Simulation summary

zinc-blende GaAs (F-43m), interstitial Pt, charge +1, spin 1/2, about C1 symmetry, nucleus: As with 4 Ga at 2.46 to 2.54 Å and 1 Pt at 2.62 Å, 4.28 Å from the atom with the most spin by DD-PBE0 on HSE06 geometries → quadrupole coupling eQVzz/h of ⁷⁵As 63.0 MHz, net spin on the atom (in its Voronoi cell) 0.043 electrons